r2SCAN+rVV10 predicts that Ge17Se2 in P-4m2 has a theoretical density of 5.22 g/cm3, a signed distance to the hull of all other phases (positive above) of 30 meV atom⁻¹ and a cohesive energy E$_{c}$ of 3.94 eV per atom.

r2SCAN+U predicts that λ-manganese(IV) oxide has a theoretical density of 4.40 g/cm3 and a signed distance to the hull of all other phases (positive above) of 67 meV atom⁻¹. In experiments on MnO2 (phase not stated), the density is 5.08 g/cm³.

DFT-r2SCAN predicts that Ni3GeSi5 in Imm2 has a theoretical density of 5.35 g/cm3, a signed distance to the hull of all other phases (positive above) of 46 meV atom⁻¹, a cohesive energy E$_{c}$ of 4.87 eV per atom and a total DOS at the Fermi energy of 0.27 per eV per atom.

DFT-r2SCAN predicts that BiRuS in Pbca has a theoretical density of 9.73 g/cm3, a signed distance to the hull of all other phases (positive above) of -6 meV atom⁻¹ and a cohesive energy E$_{c}$ of 4.20 eV per atom.